Formula & Space group & Case & Method & Remark & Result \\
\hline
GeSe₂ (amorphous) & - & one CO molecule & transition-state theory on rev-vdW-DF2 on r²SCAN+rVV10 geometries & not checked against measurements; a learned potential made the glass; uncertain by an order of magnitude or more; a real film may be far more permeable; in some cells a lower path may be missing, or one of the path's saddles is unconfirmed, so the barrier may be too low, or what the saddle joins is unconfirmed, or the top is approximate, as no saddle converged & log10 of the permeability in mol/(m s Pa) (dilute gas, 25 °C, median over 5 cells) -25.0; log10 of the permeability in mol/(m s Pa) (dilute gas, 200 °C, median over 5 cells) -21.2; log10 of the permeability in mol/(m s Pa) (dilute gas, 400 °C, median over 5 cells) -19.2 \\
IrH(CO)₄ adsorbed on Ir(111) with an O precoverage of 7.8 nm⁻² & - & 1.03 nm² cell & rev-vdW-DF2 & the layer rearranges into a higher form than its reference, and a lower one may exist; an adsorbed state may be short-lived & shortest bond from adsorbate Ir to surface Ir 2.71 Å; shortest bond from adsorbate C to surface Ir 1.95 Å; shortest bond from adsorbate H to surface Ir 1.70 Å; longest Ir-C bond length within the adsorbate 2.24 Å; longest C-O bond length within the adsorbate 1.18 Å; Ir-H bond length within the adsorbate 1.88 Å \\
dititanium nitride & P4₂/mnm & anti-rutile-type structure, in tension along [100], other stresses relaxed & DFT-PBEsol & the same calculation in r2SCAN missed its lab check & ideal tensile strength (first peak of the true stress) 30.8 GPa \\
initially clean W(110) surface with H at a coverage of 1.2 × 10¹⁴ cm⁻² & - & recoil ejection of H from the surface, kick along the outward normal to the H atom, which has 3 H-W bonds to the surface and is outermost, 0.85 nm² cell at 0 K & DFT-r2SCAN & - & mean length of its H-W bonds to the surface (before the kick) 2.01 Å; Bader charge of the kicked H (before the kick) -0.44 e; mean Bader charge of the W bonded to it (before the kick) 0.07 e \\
monoclinic hafnium oxide & P2₁/c & (W_Hf + Zr_Hf) complex, charge 0, spin 1, about C1 symmetry, nucleus: Hf with 7 O at 2.04 to 2.24 Å, 3.4 Å from the atom with the most spin & DFT-HSE06 & - & net spin on the atom (in its Voronoi cell) 0.003 electrons; net d spin on the atom (in its PAW sphere) 0.002 electrons \\
H₂PO₄⁻-induced splitting of the Si–N bond of the water-solvated silicon nitride cluster Si(NH₂)₂(OH)-NH₂ & - & 3 further explicit waters, etchant at 1 mol/L, associative path & PBE0-D3(BJ)/SMD//B3LYP-D4 & this method missed its lab check; the change with temperature is unreliable; ωB97M-V's Si-N barriers are far below those from measured etch rates & log10 of the Eyring rate per bond in s⁻¹ (80 °C, 1 mol/L of etchant) 8.0; log10 of the Eyring rate per bond in s⁻¹ (160 °C, 1 mol/L of etchant) 7.2 \\
hafnon (hafnium silicate) & - & (B_Si + F_O) complex, charge -1, spin 1/2, about Cs symmetry, nucleus: B with 3 O at 1.44 to 1.46 Å, part of the defect and with the most spin & r²SCAN on HSE06 geometries & this charge is never the stable one; in a test radical the isotropic part was over 25% off the all-electron value & isotropic ¹¹B hyperfine coupling a 202 MHz; axial ¹¹B hyperfine coupling b (A∥ = a + 2b) 27.2 MHz \\
a shorted capacitor of polar (Pca21) HfO2 (111) between Ag(111) electrodes & - & 6 cation planes thick, fcc Ag strained to fit the film, abrupt single-domain model, polarization counted from cubic fluorite & PBEsol on r²SCAN+rVV10 geometries & the same calculation in HSE06 missed its lab check; the electrode is strained by up to 7.0%; an electrode reconstructed & electron barrier (interface that the polarization points away from) 1.72 eV; electron barrier (interface that the polarization points toward) 1.13 eV; hole barrier (interface that the polarization points away from) 2.63 eV; hole barrier (interface that the polarization points toward) 3.22 eV \\
aluminum & Fm-3m & interstitial N paired with Mn substituting for Al, 108-site supercell & RPBE on rescaled r²SCAN geometries & not checked against measurements; may not be converged with the k-mesh & binding energy (of the most stable configuration found, positive if they attract) 0.051 eV \\
a-SiO₂ terminated by OH at an areal density of 4.1 nm⁻² & - & band of the rock of CH3 bonded to N (mixed with the antisymmetric deformation of CH3 bonded to N; Si-N stretch of N bonded to two C and Si; the highest in wavenumber of 4 such; one mode per cell) at the reacting site after the step O-H* + SiMe2(NMe2)2 → O-SiMe(NMe2)2* + CH4, 1.5 nm² cell & r²SCAN+rVV10 & one small patch, and a learned potential made the glass; the product may have lower forms & share of the named motion in the band 48 % \\
YAG (YAG) & Ia-3d & vanadium dopant on an yttrium site & DD-RSH-CAM & a charge may not be stable; the carriers may be the host's own; this method missed its lab check & lowest stable charge -2 e \\
one Pb atom on unsupported monolayer h-BN with a hole formed by removing one N and its three neighbours, its 6 rim atoms replaced with O & - & - & RPBE on r²SCAN+rVV10 geometries & not checked against measurements; assumes that the spin changes freely & barrier to pass through the sheet from where it lands 1.60 eV \\